Simulation summary

| crystal | symmetry | case | method | density of states within about 0.4 eV of the Fermi energy [states/eV per atom] |
|---|---|---|---|---|
| Ca₅InSi₂ | Fmmm | neutral Ca-on-In antisite (Ca_In), simulation box of 32 atoms | MS0 | 0.462 |